First-principles data

According to r²SCAN, hexagonal niobium cobalt boride (NbCoB) (space group P-62m) has a mass per unit volume of 8.19 g/cm3, a decomposition energy ΔEd (compound minus competing phases) of 9 meV per atom, an atomization energy per atom of 6.34 eV/atom and a density of states at the Fermi energy of 0.34 per eV per atom.

At the r2SCAN+U level, triclinic potassium cobalt oxide (K5Co3O8) (space group P1) shows a mass per unit volume of 3.20 g/cm3.

At the GGA-PBE level, orthorhombic lead tin fluoride (Pb2SnF6) (space group Imm2) shows a mass per unit volume of 6.62 g/cm3, a decomposition energy ΔEd (compound minus competing phases) of 21 meV per atom and an atomization energy per atom of 4.09 eV/atom.

At the GGA-PBE level, tetragonal Li4OI2 (space group I4/mmm) shows a mass per unit volume of 3.49 g/cm3, a decomposition energy ΔEd (compound minus competing phases) of 27 meV per atom and an atomization energy per atom of 3.21 eV/atom.

At the r²SCAN level, rhombohedral lanthanum tungsten nitride (LaWN3) (space group R3c) shows a mass per unit volume of 9.34 g/cm3 and an atomization energy per atom of 6.47 eV/atom.

At the r²SCAN level, tetragonal lithium ruthenium zinc phosphide (LiRu4ZnP4) (space group P4/mmm) shows a mass per unit volume of 6.86 g/cm3, an atomization energy per atom of 4.78 eV/atom and a density of states at the Fermi energy of 0.482 per eV per atom.

According to r²SCAN, monoclinic gold indium chloride (AuInCl4) (space group P2_1/c) has a mass per unit volume of 4.48 g/cm3, a decomposition energy ΔEd (compound minus competing phases) of 78 meV per atom and an atomization energy per atom of 2.80 eV/atom.

According to r²SCAN, tetragonal barium copper osmium oxide (Ba2CuOsO6) (space group I4/mmm) has a mass per unit volume of 7.78 g/cm3, a decomposition energy ΔEd (compound minus competing phases) of 10 meV per atom, an atomization energy per atom of 5.26 eV/atom and a density of states at the Fermi energy of 0.60 per eV per atom.

At the r²SCAN level, ThCr2Si2-type GdIr2Si2 shows a mass per unit volume of 11.99 g/cm3, a decomposition energy ΔEd (compound minus competing phases) of -116 meV per atom, an atomization energy per atom of 6.67 eV/atom and a density of states at the Fermi energy of 0.25 per eV per atom.

At the GGA-PBE level, orthorhombic silver thioarsenate (Ag3AsS4) (space group Pmn2_1) shows a mass per unit volume of 4.71 g/cm3, a decomposition energy ΔEd (compound minus competing phases) of 7 meV per atom and an atomization energy per atom of 2.94 eV/atom.

At the r²SCAN level, half-Heusler NbFeBi (space group F-43m) shows a mass per unit volume of 10.75 g/cm3 and an atomization energy per atom of 4.30 eV/atom.

At the r2SCAN+rVV10 level, tetragonal RbAlSiS4 (space group I-4) shows a mass per unit volume of 2.45 g/cm3, a decomposition energy ΔEd (compound minus competing phases) of -26 meV per atom and an atomization energy per atom of 4.34 eV/atom.